{"formula": "reaction Ir(EtCp)(chd)* + O* → Ir(chd)* + cyclo[C(CH2CH3)(O)CHCHCHCH]* on Ir(111)", "case": "chd: 1,3-cyclohexadiene", "xc": "RPBE//rev-vdW-DF2", "remark": "the path may rise further; only an estimate, as no saddle converged", "transition-state energy relative to the separately adsorbed reactants [eV]": 1.00}
{"formula": "tetragonal (P42/nmc) ZrO2 with Ti on 12.5% of the cation sites", "case": "clamped to the polar phase's (111) plane at 0% biaxial strain, in its own lowest orientation, one quasi-random Zr28Ti4O64 cell", "xc": "DFT (PBEsol)", "remark": "not checked against measurements; the tetragonal cell is distorted, and is tetragonal only on average", "theoretical band gap Eg (counting any defect levels) [eV]": 3.15}
{"formula": "surface reaction CH3N(CH2)CH3_ads → CH3N(CH2)CH2_ads + H_ads on RhAl(110), Al/Rh termination", "xc": "r2SCAN+rVV10//rev-vdW-DF2", "remark": "the same calculation in rev-vdW-DF2 missed its lab check", "Ea from the adsorbed reactant [eV]": 0.70}
{"formula": "clean NiSi(010) (Pnma setting, b the shortest axis)", "case": "Cl atom (in Cl3Ta; bonded to Ta, and to Ni of the surface; one of 2 alike) of reacted TaCl5 (split into Cl3Ta (on Ni and Si) and 2 × Cl (on Si)), coverage 0.89 per nm²", "xc": "r2SCAN on r2SCAN+rVV10 geometries", "remark": "the thin slab distorts; the surface is metastable, as it has a lower form; other products may be lower", "Bader atomic charge q(Cl) in the electronic ground state [e]": -0.58, "Bader charge on Cl in the core-hole state, including the charge of the hole [e]": -0.02, "Bader electron gain ΔN of the adsorbate in response to core ionization (overestimates the transferred charge)": 0.74, "initial-state Cl 2p3/2 CLS range over like atoms (max − min) [eV]": 0.30}
{"formula": "bare TiN(100)", "case": "bis(tert-butylimido)bis(dimethylamido)molybdenum adsorbed on a full inhibitor layer of aniline (bound by aniline → C6H6N* + ½ H2; 4.5 per nm²), 1.78 nm² cell", "xc": "transition-state theory on optB88-vdW//r2SCAN+rVV10", "remark": "not checked against measurements; its electronic state is in doubt; with estimated vibrations", "log10[k_des,mol (s⁻¹)] at 150 °C": 9.8, "log10[k_des,mol (s⁻¹)] at 250 °C": 11.7, "log10[k_des,mol (s⁻¹)] at 350 °C": 13.0}
{"formula": "indium nitride", "sg": "P63mc", "case": "Sn substituting for In at the I2 intrinsic stacking fault on (0001), charge +1", "xc": "DFT (r2SCAN)", "QTAIM charge of Sn in the site adjacent to the fault plane [e]": 1.97, "shortest interatomic distance from Sn at the site adjacent to the fault plane (closest site) [Å]": 2.091, "tin Bader net charge away from the fault (bulk-like site) [e]": 2.00, "nearest-neighbor distance of Sn far from the fault [Å]": 2.088}
{"formula": "2H-aluminum nitride", "case": "gold dopant on an aluminum site (Au(Al)), charge +1, 3 unpaired electrons, no free-carrier scattering, 1e20 defects/cm³, averaged over directions", "xc": "HSE06 (partly with r2SCAN force constants) + T-matrix and Boltzmann transport", "remark": "the same calculation in r2SCAN missed its lab check on dopants that give free carriers; the defect's scattering is probably a little low; leaves out scattering by the defect's spin or reorientation; from a small supercell, whose images affect the defect strongly", "κL (300 K, boundary MFP 20 nm) [W/m-K]": 28.6, "κL (300 K, boundary MFP 100 nm) [W/m-K]": 58.7, "κL (300 K, boundary MFP 1000 nm) [W/m-K]": 87.3}
{"formula": "zinc blende GaN with Dy on 33.3% of the cation sites", "case": "stress-free, one quasi-random Ga32Dy16N48 cell", "xc": "DFT (PBEsol)", "remark": "not checked against measurements", "energy referenced to the wurtzite polymorph [meV per formula unit]": 62.8}
{"formula": "alpha-cristobalite SiO2(101) with 4.9 surface OCH3 sites/nm²", "case": "reaction OMe* + SiMe3(NMe2) → NMe2* + SiMe3(OMe) (SiMe3(NMe2) = (dimethylamino)trimethylsilane), 1.63 nm² cell", "xc": "r2SCAN+rVV10", "remark": "this method missed its lab check on barriers; a lower, reacted state exists", "reaction barrier from the adsorbed state [eV]": 1.72}
{"formula": "splitting of a free WClBr molecule into neutral WCl and Br fragments", "xc": "ωB97M-V//ωB97X-D3(BJ)", "remark": "not checked against measurements; a ground state's spin is unsure", "energy required to break the bond at T = 0 K [eV]": 3.85}
{"formula": "m-hafnium oxide", "case": "silicon–vacancy complex (Si(Hf)–V(O)), charge +1, spin 1/2, on the O site with 3 Hf at a mean 2.08 Å, about C1 symmetry, nucleus: O with 3 Hf at 2.04 to 2.11 Å, 3.53 Å from the atom with the most spin", "xc": "PBEsol on HSE06 geometries", "remark": "this charge is never the stable one", "¹⁷O hyperfine coupling (Axx + Ayy + Azz)/3 [MHz]": -12.3, "¹⁷O anisotropic hfi parameter (A∥ − a)/2 [MHz]": -3.40, "¹⁷O NQCC [MHz]": 0.68, "integrated spin magnetization in the atom's Voronoi volume [electrons]": 0.054}
{"formula": "Cu", "sg": "Fm-3m", "case": "Cr on Cu's site", "xc": "PBEsol + defect scattering theory", "remark": "the functionals differ widely", "specific residual resistivity (dilute limit) [μΩ cm per at.%]": 4.74}
{"formula": "silicon (100) surface in the 2×1 reconstruction with one hydrogen atom bonded to each dimer atom", "case": "surface Si atom (bonded to 3 Si, and to Al of the adsorbate; 0.1 Å above the adsorbate-free surface's top heavy atom) beside reacted Al(NMe2)3 (turned into C6H19AlN3 (with H from the slab, on Si)), coverage 0.85 per nm²", "xc": "PBEsol ΔSCF on r2SCAN+rVV10 geometries", "remark": "its lab check passed, but had no case like this; other products may be lower", "Si 2p3/2 binding energy (referenced to the vacuum level of the adsorbate-free surface, calibrated to one measured line) [eV]": 103.69, "silicon 2p3/2 core-electron binding energy shift (ΔCEBE) from the same level in the substrate [eV]": -0.30}
{"formula": "the gas-phase reaction SiMeCl3 → SiCl3 + Me", "xc": "a collision-limit estimate on CCSD(T)//PBE0-D3(BJ)", "remark": "not checked against measurements", "log₁₀ of the upper-bound high-pressure-limit rate coefficient in s⁻¹ at 200 °C": -24.7, "log₁₀ of the upper-bound high-pressure-limit rate coefficient in s⁻¹ at 300 °C": -17.1, "log₁₀ of the upper-bound high-pressure-limit rate coefficient in s⁻¹ at 400 °C": -11.9}
{"formula": "tungsten", "sg": "Im-3m", "case": "under a constant hydrostatic pressure of 4 GPa, in tension along [111], other stresses relaxed, stress and strain counted from the hydrostatic state", "xc": "DFT (r2SCAN)", "lateral strain in the [1-10] direction at 30% elongation [%]": -7.1}
{"formula": "amorphous InGaZnO4 of low density (5.53 g/cm³)", "case": "In atom (neighbours O at 2.03, 2.11, 2.21, 2.24 and 2.27 Å; nearest metal Ga at 2.91 Å; 4.86 Å from the defect) at an O vacancy (charge +1; the missing O was bonded to 1 In, 1 Ga and 1 Zn; nearest metals In at 2.3 Å, Zn at 2.3 Å, Ga at 2.6 Å, Zn at 3.2 Å and Zn at 3.4 Å)", "xc": "DFT (r2SCAN)", "remark": "a learned potential made the glass; it may ionize in a larger cell", "s-orbital spin population in the atom's PAW sphere [electrons]": 0.003, "spin-up minus spin-down p occupancy of the atom's PAW sphere [electrons]": 0.001, "d-orbital spin population in the atom's PAW sphere [electrons]": 0.000}